We ran HSE06 on r²SCAN+rVV10 geometries on Ti-doped polar orthorhombic ZrO₂ (Pca2₁) with Ti on 6.25% of cation sites ((111) film biaxially strained by +1%, one Zr₃₀Ti₂O₆₄ SQS, P reversal in 32 f.u., lowest path found, path unconstrained) and found that its calculated band gap (at the transition state) is 5.0 eV.
We ran DD-PBE0 on r²SCAN+rVV10 geometries on Er-doped rutile TiO₂ with 2 Er replacing Ti and 1 O vacancy per 8 formula units (Imm2 symmetry, lowest in energy of the configurations tested, relaxed at zero stress) (remark: not checked against measurements; 4f levels left out) and found that its calculated band gap is 4.2 eV.
We ran DFT-PBEsol on Y-doped layered hexagonal GaN (8.33% of cation sites, layers held flat) (εxx = εyy = 0% referred to the wurtzite phase's (0001) plane, one SQS realization, Ga₄₄Y₄N₄₈) (remark: the same calculation in HSE06 missed its lab check) and found that its calculated band gap (counting any defect levels) is 1.8 eV.
We ran DFT-r2SCAN on wurtzite ZnO alloyed with Be at 8.33% of the cation sites ((0001) thin film under -1% biaxial strain, one quasirandom Zn₄₄Be₄O₄₈ supercell) (remark: the same calculation in HSE06 missed its lab check) and found that its calculated band gap (counting any defect levels) is 1.5 eV.